* Ge2SbSe3 [P21/m]: r2SCAN+rVV10 average layer spacing d_avg 6.327 Å
* CrPd14Ag [P4/mmm], neutral Pd vacancy (site 1 of 5), 32-atom cell: SCAN+rVV10 (remark: doubtful) total magnetization of the cell 0.608 μ_B
* monoclinic As₄TeS₅ [Cm]: DFT (LDA) electron band mass 0.28 m_0
* Ca2Ni [Pnma], (010) surface, 5.9 Å film: HSE12s (remark: doubtful: it includes the strain energy of another functional's geometry) surface formation energy 0.6 J m⁻²